First-principles data

[r²SCAN on r²SCAN+rVV10 geometries] a free-standing (101) film of 6 cation layers cut from anatase (I41/amd) TiO2, 2×1 cell, bare, doped with 2 Al for Ti and 1 O vacancy per 39 Å² cell, dopants in the outermost cation layer (remark: not checked against measurements): solution energy (taking up corundum and giving off rutile TiO2) = 0.756 eV per Al, Δ(E_vac,near − E_vac,far) on doping (faces near to and far from the dopants) = -0.51 eV